* hexagonal niobium disilicide (P6$_{2}$22, #180), C40 structure, (0001)[$\bar{1}$2$\bar{1}$0] shear, all other stress components relaxed: DFT (r2SCAN) G (small strain) 146 GPa